Computed values

We ran HSE06-D3(BJ)//r²SCAN+rVV10 on the reaction O-H* + SiMe3(NHSiMe3) + H2O → O-SiMe3* + SiMe3(NH2) + H2O (first ligand exchange) on α-cristobalite SiO₂(101) surface with 4.9 single silanol groups/nm² (1.63 nm² supercell) and found that its computed HOMO–LUMO gap of the thin slab before reaction (including surface states) is 7.75 eV, its highest occupied level of the slab relative to the vacuum level before the reaction is -9.20 eV, its E_LUMO of the slab vs. vacuum (before the step) is -1.44 eV, its computed HOMO–LUMO gap of the thin slab after reaction (including surface states, any gaseous by-product removed) is 6.77 eV, its highest occupied level of the slab relative to the vacuum level after the reaction and removal of any gaseous product is -7.98 eV and its lowest unoccupied orbital energy of the slab on the vacuum scale after the step, once any gaseous product has left is -1.22 eV.